sodium oxalate [No. 2], element: Na by DFT (r2SCAN) → field gradient Vzz at Na 0.93 10²¹ V/m², asymmetry η of the gradient at Na 0.32, quadrupole coupling of ²³Na 2.34 MHz, quadrupole resonance frequency of ²³Na 1.19 MHz